Computed values

Formula	Case	Theory	Remark	Result
RuCp2/Ru(0001) adsorption system with no coadsorbates	non-dissociative adsorption, θ = 0.99 nm⁻²	rev-vdW-DF2	partly dissociated, with a bond stretched by over 18%; at best metastable, as a reacted form is lower in r2SCAN+rVV10	minimum Ru–Ru bond length, adsorbate to surface 2.71 Å
inward F diffusion at Cu(111)	F coverage 2.0 × 10¹⁴ cm⁻², on-surface → subsurface (to 2.15 Å depth), lowest-energy site for each	BEEF-vdW + harmonic transition-state theory on rescaled rev-vdW-DF2 geometries and vibrations	not checked against measurements	log10 k (k in s⁻¹) at 200 °C -13.7; log10 k (k in s⁻¹) at 300 °C -9.1; log10 k (k in s⁻¹) at 400 °C -6.0
InGaZnO4 (amorphous, low density, 5.53 g/cm³)	Ga atom (bonded to 4 O; to 5 O without the defect; 2.24 Å from the defect) at an O vacancy (charge +2; the missing O was bonded to 2 Ga and 3 Zn; nearest metals Zn at 2.1 Å, Ga at 2.2 Å, Zn at 2.4 Å, Zn at 2.4 Å and Ga at 2.8 Å)	r2SCAN	not checked against measurements; a learned potential made the glass; includes a lasting rearrangement of the glass; without the cell's charged background, about 0.2 eV higher per unit of positive charge; with the core hole its sign may differ	Ga 1s binding energy shift in the initial-state approximation, relative to the Ga mean in the pristine film 0.31 eV; change in the atom's initial-state Ga 1s binding energy on introducing the defect 0.29 eV
reaction dmap* → CH3N(CH3)CHCH(CH3)O* + H* on Si-terminated NiSi2(111)	dmap: 1-dimethylamino-2-propoxide	optB88-vdW//rev-vdW-DF2	not checked against measurements	reaction energy at infinite separation of the adsorbed species 0.56 eV